Simulation summary

According to SOGGA, a neutral interstitial C atom (C_i) in tetragonal FeNi14Si (P4/mmm) (calculated in a cell of 32 atoms) has a density of states N(E) averaged over approximately EF ± 0.4 eV of 1.220 states/eV per atom, a spin polarization around the Fermi energy of -36.47 %, a cell spin magnetic moment of 15.14 μ_B and a largest single-site spin moment (m_max) of 2.716 μ_B.